Computed values

We ran r2SCAN on a B vacancy next to a N-on-B antisite defect in hexagonal BN (expt. lattice, q = +2, C2v) (remark: the defect's name may not fit its relaxed structure) and found that its mean distance from N to 2 N neighbours (for one of the defect's two N) is 1.346 Å, its bond length N-N (the 2nd shortest at the defect) is 1.340 Å and its net spin moment is 1 μB.